{"formula": "ScYO3", "sg": "R-3", "xc": "HSE06", "calculated E_g [eV]": 6.2, "experiment": "ScYO3 (phase not stated): band gap 5.8 eV (film, co-sputtered on Ge)"}